Calculations on C₆H₅NO₄S (P2₁/c) with r²SCAN+rVV10 yield a quadrupole coupling size (S) of 27.6 MHz and a highest NQR line (S) of 14.2 MHz.